Computed values

| formula | space group | case | method | result |
|---|---|---|---|---|
| Ir$_4$P$_4$Te$_3$S | R3 | biaxial ε$_∥$ = +3%, (0001) plane | PBEsol | ΔE vs. the undeformed cell 27.06 meV/atom; average in-plane stress (tensile positive) 7.863 GPa |
| Al$_2$TeSe$_4$ | I4/m | -3% uniaxial deformation along [110], cell otherwise fixed | PET-OMAD-S (machine-learned potential) | ΔE vs. the undeformed cell 3.260 meV/atom; longitudinal stress in uniaxial tension (+) or compression (−) -1.500 GPa |
| CuNiSr$_2$Sb$_2$ | P$\bar{6}$m2 | +2.4% biaxial strain parallel to (0001), zero out-of-plane strain | MACE-MPA-0 (machine-learned potential) | ΔE vs. the undeformed cell 12.99 meV/atom; average in-plane stress (tensile positive) 3.209 GPa |
| ZnMgSSe | P$\bar{4}$m2 | +3% biaxial strain parallel to (001), zero out-of-plane strain | PBEsol | ΔE vs. the undeformed cell 15.41 meV/atom; average in-plane stress (tensile positive) 3.442 GPa |
| Al$_2$GaN$_3$ | Imm2 | +0.75% [001] uniaxial strain | r²SCAN | ΔE vs. the undeformed cell 0.318 meV/atom; longitudinal stress in uniaxial tension (+) or compression (−) 1.432 GPa |
| AlInSb$_2$ | P$\bar{4}$m2 | biaxial ε$_∥$ = -1%, (001) plane | PET-OMAD-S (machine-learned potential) | ΔE vs. the undeformed cell 1.235 meV/atom; average in-plane stress (tensile positive) -0.618 GPa |
| Ta$_2$YLaO$_8$ | P2 | biaxial ε$_∥$ = +1.2%, (001) plane | PBEsol | ΔE vs. the undeformed cell 2.698 meV/atom; average in-plane stress (tensile positive) 2.745 GPa |
| GeSb$_2$Se$_4$ | R$\bar{3}$m | -1.5% [0001] uniaxial strain | LDA | ΔE vs. the undeformed cell 0.906 meV/atom; longitudinal stress in uniaxial tension (+) or compression (−) -0.814 GPa |
| Al$_3$B$_3$As$_4$Sb$_2$ | P3m1 | biaxial ε$_∥$ = -0.75%, (0001) plane | SG4 | ΔE vs. the undeformed cell 1.190 meV/atom; average in-plane stress (tensile positive) -1.259 GPa |
| Ga$_2$Cu$_2$STe$_3$ | C2 | biaxial ε$_∥$ = -1%, (001) plane | N12 | ΔE vs. the undeformed cell 1.679 meV/atom; average in-plane stress (tensile positive) -0.964 GPa |
| Sc2GaAlN4 | P2/m | +1% uniaxial strain along [100] | r²SCAN | ΔE vs. the undeformed cell 1.027 meV/atom; longitudinal stress in uniaxial tension (+) or compression (−) 3.385 GPa |
| beta-beryllium monoxide | - | -1% [001] uniaxial strain | r²SCAN | ΔE vs. the undeformed cell 1.063 meV/atom; longitudinal stress in uniaxial tension (+) or compression (−) -4.432 GPa |
| GaAl6P4As3 | R3m | +2% biaxial strain in the (11-20) plane | PET-OMat-S (machine-learned potential) | ΔE vs. the undeformed cell 8.321 meV/atom; average in-plane stress (tensile positive) 3.018 GPa |
| Ba4P2O | Cmce | -0.5% biaxial strain in the (001) plane | r²SCAN+SOC | ΔE vs. the undeformed cell 0.299 meV/atom; average in-plane stress (tensile positive) -0.303 GPa |
| MgCu2GeTe4 | I-42m | +1.5% biaxial strain in the (001) plane | PBEsol+D3(BJ) | ΔE vs. the undeformed cell 2.103 meV/atom; average in-plane stress (tensile positive) 0.825 GPa |
| cadmium carbodiimide (CdCN$_2$) | R$\bar{3}$m | +1.6% biaxial strain parallel to (11$\bar{2}$0), zero out-of-plane strain | SevenNet-l3i5+D3(BJ) (machine-learned potential) | ΔE vs. the undeformed cell 5.028 meV/atom; average in-plane stress (tensile positive) 3.622 GPa |